r2SCAN meta-GGA run on monoclinic (P21/c) Hf0.5Zr0.5O2 with Gd on 6.25% and Ti on 3.12% of cation sites and compensating vacancies on 1.56% of O sites, cell and ions relaxed to zero stress, single Zr15Hf14Gd2TiO63 SQS cell (remark: not checked against measurements) finished: shortest edge length of the pseudo-cubic unit cell = 5.166 Å, pseudocubic lattice parameter bpc, with apc ≤ bpc ≤ cpc = 5.216 Å, long-axis lattice parameter of the pseudocubic cell = 5.319 Å
r2SCAN+rVV10 run on ZrO2 in the tetragonal P42/nmc structure with La replacing 12.5% of the cations, charge-balanced by vacancies on 3.12% of the O sites, cell and ions relaxed to zero stress, single Zr28La4O62 SQS cell (remark: not checked against measurements) finished: shortest edge length of the pseudo-cubic unit cell = 5.157 Å, pseudocubic lattice parameter bpc, with apc ≤ bpc ≤ cpc = 5.161 Å, long-axis lattice parameter of the pseudocubic cell = 5.216 Å
DFT (PBEsol) run on ZrO2:Ce (3.12 cat%) in the monoclinic P21/c phase, cell and ions relaxed to zero stress, single Zr31CeO64 SQS cell finished: shortest edge length of the pseudo-cubic unit cell = 5.143 Å, pseudocubic lattice parameter bpc, with apc ≤ bpc ≤ cpc = 5.219 Å, long-axis lattice parameter of the pseudocubic cell = 5.308 Å
r2SCAN+rVV10 run on monoclinic Hf0.5Zr0.5O2, space group P21/c, doped with strontium (6.25% of cation sites) and containing 3.12% compensating oxygen vacancies, Hf15Zr15Sr2O62 SQS supercell, one configuration, matched to the polar phase's (111) plane at +2% biaxial strain, own lowest-energy orientation (remark: not checked against measurements) finished: shortest edge length of the pseudo-cubic unit cell = 4.979 Å, pseudocubic lattice parameter bpc, with apc ≤ bpc ≤ cpc = 5.154 Å, long-axis lattice parameter of the pseudocubic cell = 5.335 Å
DFT-LDA run on monoclinic HfO2, space group P21/c, doped with lanthanum (6.25% of cation sites) and containing 1.56% compensating oxygen vacancies, cell and ions relaxed to zero stress, single Hf30La2O63 SQS cell (remark: not checked against measurements) finished: shortest edge length of the pseudo-cubic unit cell = 5.071 Å, pseudocubic lattice parameter bpc, with apc ≤ bpc ≤ cpc = 5.182 Å, long-axis lattice parameter of the pseudocubic cell = 5.224 Å
r2SCAN+rVV10 run on Hf0.5Zr0.5O2 + 12.5 at.% In (cation basis), orthorhombic Pbca, antipolar, with 3.12% of O sites empty to balance the dopant charge, cell and ions relaxed to zero stress, single Hf14Zr14In4O62 SQS cell (remark: not checked against measurements) finished: shortest edge length of the pseudo-cubic unit cell = 5.050 Å, pseudocubic lattice parameter bpc, with apc ≤ bpc ≤ cpc = 5.069 Å, long-axis lattice parameter of the pseudocubic cell = 5.237 Å
r2SCAN+rVV10 run on monoclinic (P21/c) HfO2 with Se on 6.25% of the anion sites, no external stress, supercell composition Hf32O60Se4 (remark: not checked against measurements) finished: shortest edge length of the pseudo-cubic unit cell = 5.233 Å, pseudocubic lattice parameter bpc, with apc ≤ bpc ≤ cpc = 5.244 Å, long-axis lattice parameter of the pseudocubic cell = 5.290 Å
DFT (PBEsol) run on ZrO2:Ge (6.25 cat%) in the monoclinic P21/c phase, Zr30Ge2O64 SQS supercell, one configuration, matched to the polar phase's (111) plane at 0% biaxial strain, own lowest-energy orientation (remark: not checked against measurements; the monoclinic phase is strongly distorted) finished: shortest edge length of the pseudo-cubic unit cell = 5.068 Å, pseudocubic lattice parameter bpc, with apc ≤ bpc ≤ cpc = 5.165 Å, long-axis lattice parameter of the pseudocubic cell = 5.390 Å
r2SCAN+rVV10 run on HfO2 (Pbcn, SG 60) with barium at 3.12% of cation sites, charge neutrality being kept by oxygen vacancies at 1.56% of oxygen sites, Hf31BaO63 SQS supercell, one configuration, matched to the polar phase's (001) plane at +1% biaxial strain, own lowest-energy orientation (remark: not checked against measurements) finished: shortest edge length of the pseudo-cubic unit cell = 5.069 Å, pseudocubic lattice parameter bpc, with apc ≤ bpc ≤ cpc = 5.305 Å, long-axis lattice parameter of the pseudocubic cell = 5.562 Å
DFT-LDA run on tetragonal (P42/nmc) Hf0.5Zr0.5O2 with Ce on 3.12% of the cation sites, stress-free, one quasi-random Zr16Hf15CeO64 cell finished: shortest edge length of the pseudo-cubic unit cell = 5.028 Å, pseudocubic lattice parameter bpc, with apc ≤ bpc ≤ cpc = 5.030 Å, long-axis lattice parameter of the pseudocubic cell = 5.114 Å
r2SCAN+rVV10 run on monoclinic HfO2, space group P21/c, doped with calcium (3.12% of cation sites) and containing 1.56% compensating oxygen vacancies, cell and ions relaxed to zero stress, single Hf31CaO63 SQS cell (remark: not checked against measurements) finished: shortest edge length of the pseudo-cubic unit cell = 5.103 Å, pseudocubic lattice parameter bpc, with apc ≤ bpc ≤ cpc = 5.186 Å, long-axis lattice parameter of the pseudocubic cell = 5.275 Å
DFT-LDA run on polar orthorhombic HfO2 (space group Pca2₁), εxx = εyy = +2% referred to the polar phase's (101) plane, this phase's own lowest-energy orientation (remark: not checked against measurements) finished: shortest edge length of the pseudo-cubic unit cell = 5.008 Å, pseudocubic lattice parameter bpc, with apc ≤ bpc ≤ cpc = 5.077 Å, long-axis lattice parameter of the pseudocubic cell = 5.189 Å
r2SCAN meta-GGA run on antipolar orthorhombic (Pbca) HfO2 with Nb on 3.12% of the cation sites and N on 1.56% of the anion sites, stress-free, one quasi-random Hf31NbO63N cell (remark: not checked against measurements) finished: shortest edge length of the pseudo-cubic unit cell = 5.002 Å, pseudocubic lattice parameter bpc, with apc ≤ bpc ≤ cpc = 5.060 Å, long-axis lattice parameter of the pseudocubic cell = 5.229 Å
DFT (PBEsol) run on monoclinic (P21/c) HfO2 with uncompensated vacancies on 1.56% of the O sites, stress-free, Hf32O63 cell (remark: not checked against measurements) finished: shortest edge length of the pseudo-cubic unit cell = 5.094 Å, pseudocubic lattice parameter bpc, with apc ≤ bpc ≤ cpc = 5.178 Å, long-axis lattice parameter of the pseudocubic cell = 5.262 Å
DFT (PBEsol) run on antipolar Pbca phase of ZrO2 with 3.12% C substitution on the cation sublattice, cell and ions relaxed to zero stress, single Zr31CO64 SQS cell (remark: not checked against measurements) finished: shortest edge length of the pseudo-cubic unit cell = 5.032 Å, pseudocubic lattice parameter bpc, with apc ≤ bpc ≤ cpc = 5.077 Å, long-axis lattice parameter of the pseudocubic cell = 5.245 Å
r2SCAN+rVV10 run on monoclinic Hf0.25Zr0.75O2, space group P21/c, doped with gadolinium (12.5% of cation sites) and containing 3.12% compensating oxygen vacancies, cell and ions relaxed to zero stress, single Zr21Hf7Gd4O62 SQS cell (remark: not checked against measurements) finished: shortest edge length of the pseudo-cubic unit cell = 5.175 Å, pseudocubic lattice parameter bpc, with apc ≤ bpc ≤ cpc = 5.239 Å, long-axis lattice parameter of the pseudocubic cell = 5.324 Å
HSE06 hybrid DFT run on ZrO2:Ti (18.8 cat%) in the monoclinic P21/c phase, cell and ions relaxed to zero stress, single Zr26Ti6O64 SQS cell (remark: not checked against measurements) finished: shortest edge length of the pseudo-cubic unit cell = 5.096 Å, pseudocubic lattice parameter bpc, with apc ≤ bpc ≤ cpc = 5.129 Å, long-axis lattice parameter of the pseudocubic cell = 5.310 Å
r2SCAN meta-GGA run on antipolar orthorhombic (Pbca) Hf0.5Zr0.5O2 with La on 6.25% of the cation sites and F on 3.12% of the anion sites, stress-free, one quasi-random Hf15Zr15La2O62F2 cell (remark: not checked against measurements) finished: shortest edge length of the pseudo-cubic unit cell = 5.076 Å, pseudocubic lattice parameter bpc, with apc ≤ bpc ≤ cpc = 5.132 Å, long-axis lattice parameter of the pseudocubic cell = 5.275 Å
DFT (PBEsol) run on HfO2 in the tetragonal P42/nmc structure with Y replacing 6.25% of the cations, charge-balanced by vacancies on 1.56% of the O sites, Hf30Y2O63 SQS supercell, one configuration, matched to the polar phase's (001) plane at -1% biaxial strain, own lowest-energy orientation (remark: not checked against measurements) finished: shortest edge length of the pseudo-cubic unit cell = 4.983 Å, pseudocubic lattice parameter bpc, with apc ≤ bpc ≤ cpc = 5.085 Å, long-axis lattice parameter of the pseudocubic cell = 5.189 Å
DFT-LDA run on ZrO2 in the tetragonal P42/nmc structure with Mg replacing 3.12% of the cations, charge-balanced by vacancies on 1.56% of the O sites, Zr31MgO63 SQS supercell, one configuration, matched to the polar phase's (111) plane at -2% biaxial strain, own lowest-energy orientation (remark: not checked against measurements) finished: shortest edge length of the pseudo-cubic unit cell = 5.012 Å, pseudocubic lattice parameter bpc, with apc ≤ bpc ≤ cpc = 5.012 Å, long-axis lattice parameter of the pseudocubic cell = 5.096 Å
DFT-LDA run on tetragonal P42/nmc ZrO2, εxx = εyy = +2% referred to the polar phase's (011) plane, this phase's own lowest-energy orientation (remark: not checked against measurements; the tetragonal cell is distorted, and is tetragonal only on average; the atoms moved further after the cell was relaxed, which leaves some stress) finished: shortest edge length of the pseudo-cubic unit cell = 5.032 Å, pseudocubic lattice parameter bpc, with apc ≤ bpc ≤ cpc = 5.033 Å, long-axis lattice parameter of the pseudocubic cell = 5.318 Å
DFT (PBEsol) run on monoclinic Hf0.5Zr0.5O2, space group P21/c, doped with yttrium (6.25% of cation sites) and containing 1.56% compensating oxygen vacancies, Hf15Zr15Y2O63 SQS supercell, one configuration, matched to the polar phase's (001) plane at -1% biaxial strain, own lowest-energy orientation (remark: not checked against measurements) finished: shortest edge length of the pseudo-cubic unit cell = 4.999 Å, pseudocubic lattice parameter bpc, with apc ≤ bpc ≤ cpc = 5.201 Å, long-axis lattice parameter of the pseudocubic cell = 5.347 Å
r2SCAN meta-GGA run on La,Si-codoped t-ZrO2 (P42/nmc) with 6.25% La and 3.12% Si on the cation sublattice and 1.56% of O sites vacant for charge compensation, cell and ions relaxed to zero stress, single Zr29La2SiO63 SQS cell (remark: not checked against measurements) finished: shortest edge length of the pseudo-cubic unit cell = 5.130 Å, pseudocubic lattice parameter bpc, with apc ≤ bpc ≤ cpc = 5.130 Å, long-axis lattice parameter of the pseudocubic cell = 5.218 Å
DFT-LDA run on ZrO2 in the tetragonal P42/nmc structure with Nd replacing 6.25% of the cations, charge-balanced by vacancies on 1.56% of the O sites, cell and ions relaxed to zero stress, single Zr30Nd2O63 SQS cell (remark: not checked against measurements) finished: shortest edge length of the pseudo-cubic unit cell = 5.058 Å, pseudocubic lattice parameter bpc, with apc ≤ bpc ≤ cpc = 5.083 Å, long-axis lattice parameter of the pseudocubic cell = 5.098 Å
r2SCAN meta-GGA run on antipolar orthorhombic (Pbca) ZrO2 with Y on 12.5% of the cation sites and compensating vacancies on 3.12% of the O sites, with the dopants filling adjacent cation planes in turn, normal to the polar phase's b axis, stress-free, Zr28Y4O62 cell finished: shortest edge length of the pseudo-cubic unit cell = 5.102 Å, pseudocubic lattice parameter bpc, with apc ≤ bpc ≤ cpc = 5.144 Å, long-axis lattice parameter of the pseudocubic cell = 5.265 Å
r2SCAN meta-GGA run on antipolar orthorhombic (Pbca) Hf0.5Zr0.5O2 with La on 6.25% of the cation sites and compensating vacancies on 1.56% of the O sites, stress-free, one quasi-random Hf15Zr15La2O63 cell (remark: not checked against measurements) finished: shortest edge length of the pseudo-cubic unit cell = 5.055 Å, pseudocubic lattice parameter bpc, with apc ≤ bpc ≤ cpc = 5.125 Å, long-axis lattice parameter of the pseudocubic cell = 5.279 Å
DFT-LDA run on monoclinic Hf0.5Zr0.5O2, space group P21/c, doped with gadolinium (12.5% of cation sites) and containing 3.12% compensating oxygen vacancies, cell and ions relaxed to zero stress, single Hf14Zr14Gd4O62 SQS cell (remark: not checked against measurements) finished: shortest edge length of the pseudo-cubic unit cell = 5.121 Å, pseudocubic lattice parameter bpc, with apc ≤ bpc ≤ cpc = 5.184 Å, long-axis lattice parameter of the pseudocubic cell = 5.262 Å
HSE06 hybrid DFT run on tetragonal (P42/nmc) Hf0.75Zr0.25O2 with Ba on 3.12% of the cation sites and compensating vacancies on 1.56% of the O sites, stress-free, one quasi-random Hf23Zr8BaO63 cell (remark: not checked against measurements; the tetragonal cell is distorted, and is tetragonal only on average) finished: shortest edge length of the pseudo-cubic unit cell = 5.101 Å, pseudocubic lattice parameter bpc, with apc ≤ bpc ≤ cpc = 5.122 Å, long-axis lattice parameter of the pseudocubic cell = 5.143 Å
DFT-LDA run on tetragonal P42/nmc phase of HfO2 with 1.56% of the O sublattice left vacant without charge compensation, sharing the in-plane lattice of the polar phase's (001) film at 0% biaxial strain, in the orientation where its own energy is lowest, Hf32O63 computational cell (remark: not checked against measurements) finished: shortest edge length of the pseudo-cubic unit cell = 4.976 Å, pseudocubic lattice parameter bpc, with apc ≤ bpc ≤ cpc = 4.994 Å, long-axis lattice parameter of the pseudocubic cell = 5.181 Å
DFT-LDA run on ZrO2 in the tetragonal P42/nmc structure with Gd replacing 6.25% of the cations, charge-balanced by vacancies on 1.56% of the O sites, Zr30Gd2O63 SQS supercell, one configuration, matched to the polar phase's (001) plane at -2% biaxial strain, own lowest-energy orientation (remark: not checked against measurements) finished: shortest edge length of the pseudo-cubic unit cell = 4.942 Å, pseudocubic lattice parameter bpc, with apc ≤ bpc ≤ cpc = 5.089 Å, long-axis lattice parameter of the pseudocubic cell = 5.111 Å
DFT-LDA run on HfO2 in the tetragonal P42/nmc structure with Sc replacing 12.5% of the cations, charge-balanced by vacancies on 3.12% of the O sites, Hf28Sc4O62 SQS supercell, one configuration, matched to the polar phase's (111) plane at +2% biaxial strain, own lowest-energy orientation (remark: not checked against measurements; the tetragonal cell is distorted, and is tetragonal only on average) finished: shortest edge length of the pseudo-cubic unit cell = 5.017 Å, pseudocubic lattice parameter bpc, with apc ≤ bpc ≤ cpc = 5.053 Å, long-axis lattice parameter of the pseudocubic cell = 5.115 Å
r2SCAN meta-GGA run on polar orthorhombic (Pca21) ZrO2 with Y on 6.25% of the cation sites and compensating vacancies on 1.56% of the O sites, clamped to the polar phase's (001) plane at -1% biaxial strain, in its own lowest orientation, one quasi-random Zr30Y2O63 cell (remark: not checked against measurements) finished: shortest edge length of the pseudo-cubic unit cell = 5.037 Å, pseudocubic lattice parameter bpc, with apc ≤ bpc ≤ cpc = 5.159 Å, long-axis lattice parameter of the pseudocubic cell = 5.243 Å